Computed values

Calculations on AsLaTe3 in #11 with LDA yield an E_form of -0.7 eV per atom.
With SCAN, we obtain for PtSe8Sn3 in #164 (remark: doubtful: it includes the strain energy of another functional's geometry) an E_form of -0.4 eV per atom.
With PBEsol, we obtain for HfCuGe in I4/mmm an E_form of -0.6 eV per atom.
Calculations on CuNiP in #189 with SevenNet-l3i5 (machine-learned potential) (remark: doubtful: it relaxed to a cell whose proportions differ from the given one's by over 8%) yield an E_form of -0.2 eV per atom.
With rSCAN, we obtain for S5Ta2 in #12 (remark: doubtful: it includes the strain energy of another functional's geometry) an E_form of -0.9 eV per atom.
Calculations on Cd2SSe2Zn in #119 with SevenNet-l3i5 (machine-learned potential) yield an E_form of -0.7 eV per atom.
Calculations on GePt2Si in #4 with r2SCAN (remark: doubtful: it includes the strain energy of another functional's geometry) yield an E_form of -0.4 eV per atom.
With PBEsol, we obtain for ScAl3O6 in R-3 an E_form of -3.2 eV per atom.
With PBE, we obtain for AlGa3O6 in #146 an E_form of -2.1 eV per atom.
With PBEsol, we obtain for CeCuSn in P63mc an E_form of -0.5 eV per atom.
Calculations on NbSbTe5 in #6 with PET-OMat-S (machine-learned potential) yield an E_form of 0.1 eV per atom.
Calculations on Mg3N8W2Zn3 in #6 with PBE (remark: doubtful: it includes the strain energy of another functional's geometry) yield an E_form of -0.6 eV per atom.
Calculations on Zr3Si3N8 in R-3m with PET-OMat-S+D3(BJ) (machine-learned potential) yield an E_form of -1.1 eV per atom.
With PBE, we obtain for NbSiC2 in P63mc (remark: doubtful: it includes the strain energy of another functional's geometry) an E_form of 0.1 eV per atom.
Calculations on ZrSi7C5Ge3 in Pm with PBEsol yield an E_form of 0.1 eV per atom.
Calculations on CsSrI3 in Pm-3m with AM05 yield an E_form of -2.0 eV per atom.
With PET-OMat-S (machine-learned potential), we obtain for CGeSi2 in #156 an E_form of 0.4 eV per atom.
Calculations on Al5Co2Rh3 in #12 with PBEsol (remark: doubtful: it includes the strain energy of another functional's geometry) yield an E_form of -0.9 eV per atom.
With PBE+D3(BJ), we obtain for GeS2Se2Sn in #164 an E_form of -0.3 eV per atom.
Calculations on Au2In2S3Se in #5 with PET-MAD-S 1.6 (machine-learned potential) yield an E_form of -0.4 eV per atom.
With r2SCAN, we obtain for AlInN3Y in #156 an E_form of -0.9 eV per atom.
With vdW-DF-C09, we obtain for PbSb2Si in #160 an E_form of 0.3 eV per atom.
Calculations on CsO6Ti2Y in #123 with PBE yield an E_form of -2.8 eV per atom.
Calculations on OPbS in #129 with PBE (remark: doubtful: it includes the strain energy of another functional's geometry) yield an E_form of -0.2 eV per atom.